{"formula": "a-WO3 (4.1 OH/nm², model of W native oxide) vs. a-SiO2 (4.1 OH/nm²)", "case": "initial uptake of tricarbonyl(trimethylenemethane)ruthenium after the inhibitor (dimethylamino)trimethylsilane (100 Pa; a layer with a one-molecule gap in each cell wherever it stays), precursor gas at 10 Pa", "xc": "transition-state theory on optB88-vdW//r²SCAN+rVV10 (no better than guessing on published processes)", "remark": "r2SCAN+rVV10 missed its lab check on sticking probabilities; first steps on ideal surfaces, not a film's selectivity; one patch of a glass that a learned potential made; the limits are for a further step that takes 1 s or no time; the reference surface relaxed to a lower form; the slab has a lower form; this approach missed its lab check on selectivity; uptake on SiO2 is rough; uptake on oxidised W is rough", "lower limit of the base-10 logarithm of the rate of uptake on oxidised W relative to that on SiO2 at 250 °C": 2.4, "upper limit of log10 of the uptake rate on oxidised W over that on SiO2 at 250 °C": 4.5}